PET-OMat-S (machine-learned potential) run on Ba2As3P3 (Cm) finished: transverse speed of sound in a polycrystal = 2.099 km/s, elastic Debye temperature = 230.8 K
HSE06+D3(BJ) run on ordered Mg0.5Zn0.5Se (P3m1), neutral missing zinc atom (site 2 of 3), 36-site supercell (remark: doubtful: the moment doesn't fit the electron count, so bands are partly filled on this k-mesh) finished: calculated widest gap near the Fermi level = 2.172 eV, calculated gap between filled and empty levels = 0.000 eV, net spin moment of the cell = 1 μB, largest spin moment on one atom = 0.411 μB
r2SCAN run on Sn3GeO8 (Immm), (001) surface, 10.0 Å film finished: ionization energy = 7.5 eV
HSE06 run on Al5GaAs3Sb3 (P3m1), sulfur-for-arsenic substitution (next to 1 Al and 3 Ga), 1 out of 12 finished: substitution energy = 0.4 eV
r2SCAN run on ordered Mg0.6Hg0.4Se (I-4m2), (100) facet, slab thickness = 4.3 Å finished: surface energy = 0.3 J/m2
r2SCAN+rVV10 run on ordered PdSe0.5S1.5 (Pc), neutral missing selenium atom, supercell size: 24 atoms, reference: pure elements finished: formation energy = 2.2 eV
PBEsol run on Sc8P3Te3S (R-3m), neutral missing phosphorus atom, supercell size: 30 atoms, reference: pure elements finished: formation energy = 4.0 eV
rSCAN run on pyrite-type palladium diselenide, lead-for-palladium substitution, dopant: Pb, 12.5% finished: calculated gap between filled and empty levels = 0.000 eV
optB86b-vdW run on ReWSe4 (Pmmn), 2D sheet, number of layers: 2 finished: calculated band gap = 0.0 eV
HSE06+D3(BJ) run on Sb6Se4Te5 (C2/m), 2D sheet, 1 layer thick finished: electron affinity = 4.5 eV
PET-OMat-S (machine-learned potential) run on Zn2Pd2Ca (I4/mmm), (100) facet, slab thickness = 4.1 Å finished: surface energy = 0.8 J/m2
r2SCAN run on Co3Nb, thin film exposing the (0001) face, ≈14 Å thick, Co → Ir substitution at the outermost Co sites finished: density of states within about 0.2 eV of the Fermi level = 0.866 states/eV per atom